Cu3VTe3S (R3m) | HSE06 with spin–orbit coupling | undoped Seebeck coefficient at 600 K: 482 uV/K | undoped Seebeck coefficient at 900 K: 352 uV/K